Calculations on Cd$_2$ZnS$_3$ (P6$_3$mc, #186) with LDA yield a volume of 22.4 Å³/atom.
With PBEsol, we obtain for Zn3S2Te (P3m1) a shear modulus (Hill average) of 29.69 GPa, a Young's modulus (Hill average) of 77.31 GPa, an elastic constant C11 of 111.3 GPa, an elastic constant C12 of 43.01 GPa and an elastic constant C13 of 38.34 GPa.
Calculations on Na$_2$LaBiS$_4$ (P2/m, #10) with PBEsol (remark: without LO-TO splitting) yield a highest zone-center phonon frequency of 259 cm-1.
Calculations on ordered Ba$_{0.5}$Sr$_{0.5}$F (R$\bar{3}$m, #166) (biaxially strained by +3% in the (0001) plane) with r2SCAN yield a lattice constant a of 4.582 Å, a lattice constant c of 19.48 Å, a density of 3.698 g/cm³, a mean distance to the nearest neighbour of 2.506 Å, a shortest distance from Ba to its first shell of neighbours of 2.772 Å and a longest distance from Ba to its first shell of neighbours of 2.772 Å.
Calculations on MgPb2Zn2S5 (R3m) with GW (G0W0 from PBEsol) yield a calculated smallest direct gap of 1.758 eV.
Calculations on WRhNi$_4$ (F$\bar{4}$3m, #216) with PBEsol yield a Drude plasma energy (mean over directions) of 3.115 eV, a resistivity times mean free path, ρλ (mean over directions) of 10.46 10⁻¹⁶ Ω m², a Poisson's ratio (Hill average) of 0.294, a longitudinal speed of sound in a polycrystal of 6.079 km/s, a transverse speed of sound in a polycrystal of 3.285 km/s and an elastic Debye temperature of 483.4 K.
With r2SCAN, we obtain for Nb$_8$NiRu$_3$ (C2/m, #12) a volume of 16.4 Å³/atom.
Calculations on GaO (Imm2, #44) (uniaxial [010] strain of -0.5%) with LAK yield a volume of 15.9 Å³/atom.
With PET-OMAD-S+D3(BJ) (machine-learned potential), we obtain for GaBP$_2$ (P3m1, #156) (biaxially strained by +1.5% in the (0001) plane) a lowest optical phonon at the zone centre (negative if imaginary) of 59.06 cm⁻¹.
Calculations on K$_2$SiH$_6$ (P$\bar{3}$m1, #164) with HSE06 yield a calculated band gap of 2.78 eV.
With PBEsol, we obtain for Sc4AsSb3 (Cmmm) a formation energy of -1.07 eV/atom.
With r2SCAN, we obtain for Nb$_2$AuC (R$\bar{3}$m, #166) (biaxially strained by +1% in the (10$\bar{1}$0) plane) a lowest optical phonon at the zone centre (negative if imaginary) of 71.67 cm⁻¹.
With HSE03, we obtain for Mg$_2$Sc$_2$Cu (I4/mmm, #139) (uniaxial [100] strain of -1%) a calculated band gap of 0.00 eV.
Calculations on Ru$_2$AgGa$_4$ (I4/mmm, #139) with PBEsol yield a formation energy of -0.14 eV/atom.
With SevenNet-0 (machine-learned potential), we obtain for La$_2$AuZnSi$_2$ (P$\bar{6}$m2, #187) a shear modulus (Hill average) of 21.56 GPa, a Young's modulus (Hill average) of 59.05 GPa, an elastic constant C11 of 117.0 GPa, an elastic constant C12 of 74.17 GPa, an elastic constant C13 of 56.76 GPa and an elastic constant C33 of 85.62 GPa.
With r2SCAN, we obtain for La3YO (Pm-3m) (at 2 GPa) a density of states within about 0.2 eV of the Fermi level of 0.767 states/eV per atom.